{"formula": "PbS4Sn3", "sg": "Pm, No. 6", "xc": "HSE06", "computed band-gap energy [eV]": 0.8}